First-principles data

Task: estimate the PBE+D3(BJ) result for MgCl2 in No. 51.
Answer: frequency of the lowest Γ-point optical mode (negative values denote imaginary frequencies) 78.64 cm^-1, mean high-frequency relative permittivity 2.897 and zero-frequency electronic refractive index (directional average) 1.702
Measurements on MgCl2 (chloromagnesite) find a refractive index of 1.675 (at 589 nm, single tabulated index).

Task: estimate the PBEsol+D3(BJ) result for GaAlNP in No. 160 (at a pressure of 10 GPa).
Answer: frequency of the lowest Γ-point optical mode (negative values denote imaginary frequencies) 96.28 cm^-1

Q: What does EAM (force field) give for Pd3Au5 in No. 99?
A: The frequency of the lowest Γ-point optical mode (negative values denote imaginary frequencies) is 34.96 cm^-1.

Q: What does DFT (PBEsol) give for Pb2MgS2Se in No. 164 (+2% (0001) biaxial strain)?
A: The frequency of the lowest Γ-point optical mode (negative values denote imaginary frequencies) is 49.41 cm^-1.

Task: estimate the SevenNet-l3i5 (machine-learned potential) result for Cu2CdTiSe4 in No. 121.
Answer: frequency of the lowest Γ-point optical mode (negative values denote imaginary frequencies) 40.42 cm^-1

Task: estimate the PET-OMat-S (machine-learned potential) result for ZrNbSiGe in No. 25.
Answer: frequency of the lowest Γ-point optical mode (negative values denote imaginary frequencies) 27.14 cm^-1

Q: What does PET-OMat-S (machine-learned potential) give for Ca2ZnBi2 in No. 72?
A: The frequency of the lowest Γ-point optical mode (negative values denote imaginary frequencies) is 42.77 cm^-1.

Task: estimate the DFT (PBEsol) result for CsCl-type RuAl ((111) in-plane biaxial strain of +1.5%, no out-of-plane cell relaxation).
Answer: frequency of the lowest Γ-point optical mode (negative values denote imaginary frequencies) 297.8 cm^-1

Q: What does DFT (PBEsol) give for Zn4SeTe3 in Pm?
A: The frequency of the lowest Γ-point optical mode (negative values denote imaginary frequencies) is 40.65 cm^-1.

Q: What does DFT (PBEsol) give for half-Heusler TiCoAs in No. 216 (+3% shear, axes [001] and [110])?
A: The frequency of the lowest Γ-point optical mode (negative values denote imaginary frequencies) is 252.2 cm^-1.

Q: What does DFT (PBEsol) give for Pb2HfTiO6 in No. 99?
A: The frequency of the lowest Γ-point optical mode (negative values denote imaginary frequencies) is 38.59 cm^-1, the mean high-frequency relative permittivity is 6.560, the zero-frequency electronic refractive index (directional average) is 2.561 and the birefringence (ne − no) is -0.083.

Q: What does DFT (PBE) give for 4H-Ge (+1.8% shear, axes [1-100] and [11-20])?
A: The frequency of the lowest Γ-point optical mode (negative values denote imaginary frequencies) is 46.56 cm^-1.

Task: estimate the MACE-MPA-0 (machine-learned potential) result for NbSi in No. 65.
Answer: frequency of the lowest Γ-point optical mode (negative values denote imaginary frequencies) -101.5 cm^-1

Task: estimate the DFT (PBE) result for theta-Al2O3 in No. 12 (+0.5% strain applied along the [010] axis).
Answer: frequency of the lowest Γ-point optical mode (negative values denote imaginary frequencies) 190.7 cm^-1

Task: estimate the DFT-LDA result for InAlN2 in P3m1 (+2% biaxial strain in the (0001) plane).
Answer: frequency of the lowest Γ-point optical mode (negative values denote imaginary frequencies) 151.1 cm^-1

Task: estimate the PET-OMat-S (machine-learned potential) result for SbFeO3 in R3c (remark: not the ground state).
Answer: frequency of the lowest Γ-point optical mode (negative values denote imaginary frequencies) 51.35 cm^-1

Q: What does optB88-vdW give for HfSiO4 in No. 65?
A: The frequency of the lowest Γ-point optical mode (negative values denote imaginary frequencies) is 134.9 cm^-1.

Q: What does DFT (PBEsol) give for wurtzite ZnO ((0001) in-plane biaxial strain of -2.4%, no out-of-plane cell relaxation)?
A: The frequency of the lowest Γ-point optical mode (negative values denote imaginary frequencies) is 77.66 cm^-1.

Task: estimate the DFT (PBEsol) result for MnCoTe in No. 216.
Answer: frequency of the lowest Γ-point optical mode (negative values denote imaginary frequencies) 185.3 cm^-1

Q: What does PW91 give for CoAgZn2 in P4/mmm?
A: The frequency of the lowest Γ-point optical mode (negative values denote imaginary frequencies) is 91.08 cm^-1.

Q: What does DFT (PBEsol) give for Mg2ZrTiO6 in No. 123?
A: The frequency of the lowest Γ-point optical mode (negative values denote imaginary frequencies) is -302.1 cm^-1.

Task: estimate the DFT (PBEsol) result for MgScSe2I in I-4m2 (+2.25% shear strain between [001] and [100]).
Answer: frequency of the lowest Γ-point optical mode (negative values denote imaginary frequencies) 35.49 cm^-1, mean high-frequency relative permittivity 5.936 and zero-frequency electronic refractive index (directional average) 2.437

Q: What does PET-MAD-S 1.6 (machine-learned potential) give for Ga4Al2N3As3 in No. 156?
A: The frequency of the lowest Γ-point optical mode (negative values denote imaginary frequencies) is 46.06 cm^-1.

Q: What does MACE-MPA-0 (machine-learned potential) give for IrCo2 in C2/m?
A: The frequency of the lowest Γ-point optical mode (negative values denote imaginary frequencies) is 98.62 cm^-1.

Q: What does PW91 give for ZnGeN2 in No. 160?
A: The frequency of the lowest Γ-point optical mode (negative values denote imaginary frequencies) is 114.0 cm^-1.

Task: estimate the PET-OMAD-S (machine-learned potential) result for CdZnO2 in P3m1 (-1.5% biaxial strain in the (0001) plane).
Answer: frequency of the lowest Γ-point optical mode (negative values denote imaginary frequencies) 61.24 cm^-1

Q: What does Stillinger-Weber (force field) give for CdHgSSe in No. 156 (+1.5% strain applied along the [11-20] axis)?
A: The frequency of the lowest Γ-point optical mode (negative values denote imaginary frequencies) is 67.41 cm^-1.

Task: estimate the PET-OMat-S (machine-learned potential) result for SrHF in No. 216.
Answer: frequency of the lowest Γ-point optical mode (negative values denote imaginary frequencies) 205.8 cm^-1

Q: What does DFT (PBE) give for α-WO3 in No. 129 (+3% strain applied along the [110] axis)?
A: The frequency of the lowest Γ-point optical mode (negative values denote imaginary frequencies) is -346.5 cm^-1.

Q: What does DFT (PBEsol) give for LiAgTa2O6 in R3?
A: The frequency of the lowest Γ-point optical mode (negative values denote imaginary frequencies) is 64.91 cm^-1.

Q: What does DFT (PBE) give for L12 Ni3Ge?
A: The frequency of the lowest Γ-point optical mode (negative values denote imaginary frequencies) is 158.8 cm^-1.

Task: estimate the DFT (PBEsol) result for hcp Ru in P63/mmc (+1% biaxial strain in the (0001) plane, other dimensions held).
Answer: frequency of the lowest Γ-point optical mode (negative values denote imaginary frequencies) 192.5 cm^-1